DFT results

Pd2B [Pnnm], (1 1 0)-oriented surface, d_slab = 3.5 Å
functional: vdW-DF
work function Φ: 4.4 eV

Sc3SeS2 [Immm], (1 0 0)-oriented surface, d_slab = 7.4 Å
functional: HSE06
work function Φ: 3.0 eV